Calculated properties

| formula | space group | case | functional | calculated gap between filled and empty levels [eV] |
|---|---|---|---|---|
| Rb3KZn2Ge2 | Pm | Sr substituting for Rb (site 3 of 3), site fraction 1/12 | r²SCAN+rVV10 | 0.000 |
| BaCu6SeTe6 | P2 | Sb substituting for Te (site 2 of 4), site fraction 1/12 | optB88-vdW | 0.000 |
| InGa6P2As5 | Cm | neutral As-on-Ga antisite (site 1 of 6), 28-atom cell | HSE | 0.497 |
| antiperovskite Sr3SnO | - | Ge substituting for Sn, site fraction 1/7 | r²SCAN | 0.058 |
| Sn7Ge7Si2 | P3m1 | neutral Ge vacancy (site 7 of 7), 48-atom cell | HSE12s | 0.000 |
| In3AlAs2Sb2 | Amm2 | neutral antisite Sb on the Al sublattice, simulation box of 32 atoms | r²SCAN | 0.172 |
| alpha-PbO2-type SnO2 | - | Ru substituting for Sn, site fraction 1/8 | AM05 | 0.000 |
| LaAuBi | P6_3/mmc | Pd substituting for Au, site fraction 1/12 | HSE | 0.000 |